Simulation summary

Crystal; Symmetry; System; Functional; Result
tetragonal Cu₂CaSiSe₄; I-42m, No. 121; same cell size and shape as CaCu₂SiS₄; HSE06 hybrid DFT; calculated band gap 2.30 eV
monoclinic Sn₂Cd₂PSb₃; C2, No. 5; -; r2SCAN meta-GGA; volume 32.3 Å³ per atom
VRh2Ga; P4/mmm; -; DFT (PBEsol); "resistivity times mean free path, ρλ (mean over directions) 8.095 10⁻¹⁶ Ω m²; resistivity times mean free path, ρλ (in the basal plane) 8.371 10⁻¹⁶ Ω m²; resistivity times mean free path, ρλ (along c) 7.595 10⁻¹⁶ Ω m²; Poisson's ratio (Hill average) 0.301; longitudinal speed of sound in a polycrystal 6.096 km/s; transverse speed of sound in a polycrystal 3.252 km/s"
orthorhombic ZrGe (zirconium monogermanide); Cmcm, No. 63; +3% biaxial strain in (001), no Poisson relaxation; DFT-LDA; "density of states within about 0.2 eV of the Fermi level 0.372 states/eV per atom; mean Fermi velocity 4.189 10⁵ m/s; energy relative to the unstrained cell 30.44 meV/atom; mean in-plane stress, positive in tension 8.552 GPa"
orthorhombic GaAlAu₄Mg₂Ca₂; C222, No. 21; -; DFT (PBEsol); volume 20.8 Å³ per atom
orthorhombic InHf₃N; Cmcm, No. 63; -; PET-OMAD-S (machine-learned potential); "shear modulus (Hill average) 73.22 GPa; Young's modulus (Hill average) 186.6 GPa; Poisson's ratio (Hill average) 0.274; longitudinal speed of sound in a polycrystal 4.304 km/s; transverse speed of sound in a polycrystal 2.400 km/s; elastic Debye temperature 307.3 K"
tetragonal Al₄GaP₅; I-4, No. 82; (001) biaxial strain, ε = -1.6%; PET-OMAD-S+D3(BJ) (machine-learned potential); "energy relative to the unstrained cell 3.957 meV/atom; mean in-plane stress, positive in tension -2.009 GPa"
monoclinic PNO; Cc, No. 9; +3% biaxial strain in (001), no Poisson relaxation; DFT (PBEsol); "energy relative to the unstrained cell 6.170 meV/atom; mean in-plane stress, positive in tension 2.680 GPa"